Simulation summary

[r²SCAN] GaAl₄As₅ (space group Imm2, No. 44): net magnetization = 0.0 μ_B/atom
[r²SCAN] Mg₂ScCr₃S₈ (space group R3̄m, No. 166): net magnetization = 0.0 μ_B/atom